Calculated properties

Crystal  Symmetry  Functional  Result
Co$_{3}$Se$_{4}$O$_{10}$Cl$_{2}$  C2/m, no. 12  r2SCAN+U  field gradient Vzz (Se) -37.5 ×10²¹ V/m²; field gradient's asymmetry (Se) 0.45; field gradient Vzz (Cl) 1.27 ×10²¹ V/m²; field gradient's asymmetry (Cl) 0.69; quadrupole coupling size (Cl) 2.51 MHz; highest NQR line (Cl) 1.35 MHz
Cs$_{5}$AsP$_{4}$Se$_{12}$  P4$_{2}$/m, no. 84  r2SCAN+rVV10 shifted to the HSE06 gap  refractive index at long wavelengths 2.36; electronic permittivity 5.57; refractive index at 589 nm 2.57; birefringence at long wavelengths 0.043; birefringence at 589 nm 0.093; onset of direct absorption at 1 per μm 2.73 eV